Computed values

IrCo<sub>10</sub>Ni<sub>3</sub> in P3m1, no. 156; DFT-PBEsol; density of states within about 0.4 eV of the Fermi level 1.069 states/eV per atom; spin polarisation near the Fermi level -46.00 %; largest spin moment on one atom 1.768 μB
Ni<sub>2</sub>B in I4/mcm, no. 140, S<sub>B</sub> center, 1 in 8; DFT (r2SCAN); density of states within about 0.4 eV of the Fermi level 0.566 states/eV per atom
InGa<sub>3</sub>N<sub>3</sub>As in Cm, no. 8, P<sub>N</sub> center (next to 3 Ga and 1 In), 1 in 12; DFT (r2SCAN); density of states within about 0.4 eV of the Fermi level 0.063 states/eV per atom
ordered Ta<sub>0.75</sub>Nb<sub>0.25</sub>Zn<sub>3</sub> in P-6m2, no. 187; hybrid DFT (HSE06); density of states within about 0.4 eV of the Fermi level 0.432 states/eV per atom; energy of mixing from TaZn3 and NbZn3 in the P-6m2 structure 0.429 meV/atom
ordered MgHfSb<sub>0.25</sub>As<sub>0.75</sub> in Amm2, no. 38; BLYP; density of states within about 0.4 eV of the Fermi level 0.407 states/eV per atom
Sc<sub>4</sub>Ru<sub>2</sub>PdGa in R-3m, no. 166, Ir<sub>Ru</sub> center, 1 in 8; DFT (r2SCAN); density of states within about 0.4 eV of the Fermi level 0.469 states/eV per atom
Zr<sub>2</sub>VAl<sub>3</sub> in R-3m, no. 166, neutral Al<sub>Zr</sub> center, 24-atom cell; DFT-PBEsol; density of states within about 0.4 eV of the Fermi level 0.814 states/eV per atom
Ca2Pt4ZnSn3 in P-4m2, neutral Pt interstitial, 30-atom cell; DFT-PBEsol; density of states within about 0.4 eV of the Fermi level 0.466 states/eV per atom
Ca3PdZn8 in C2/m, Na substituting for Ca (16-fold site), 1 in 9; optPBE-vdW; density of states within about 0.4 eV of the Fermi level 0.435 states/eV per atom
MgIr2O6 in P42/mnm, neutral Ir vacancy, 36-atom cell; vdW-DF-cx; density of states within about 0.4 eV of the Fermi level 0.503 states/eV per atom
Ti<sub>2</sub>Ag in I4/mmm, no. 139, Y<sub>Ti</sub> center, 1 in 18; SCAN+rVV10; density of states within about 0.4 eV of the Fermi level 0.673 states/eV per atom
CaCu2GaGe in Imm2; DFT-PBEsol; density of states within about 0.4 eV of the Fermi level 0.380 states/eV per atom
Hf<sub>5</sub>IrGa<sub>2</sub> in Fmmm, no. 69, Zr<sub>Hf</sub> center (6-fold site), 1 in 20; hybrid DFT (HSE06); density of states within about 0.4 eV of the Fermi level 0.794 states/eV per atom
Sn<sub>3</sub>Ge<sub>4</sub> in P-1, no. 2; DFT-PBEsol; density of states within about 0.4 eV of the Fermi level 0.088 states/eV per atom
Ba<sub>3</sub>Ru<sub>2</sub>O<sub>7</sub> in I4/mmm, no. 139, Cl<sub>O</sub> center (site 2 of 3), 7.14% Cl; r2SCAN+D3(BJ); density of states within about 0.4 eV of the Fermi level 0.254 states/eV per atom; spin polarisation near the Fermi level -76.04 %; net spin moment of the cell 9.226 μB; largest spin moment on one atom 1.764 μB
ordered PdNiGe<sub>0.5</sub>Si<sub>0.5</sub> in P4mm, no. 99, neutral Ge<sub>Pd</sub> center (next to 4 Ge, 4 Ni, 4 Pd and 1 Si), 24-atom cell; hybrid DFT (HSE06); density of states within about 0.4 eV of the Fermi level 0.259 states/eV per atom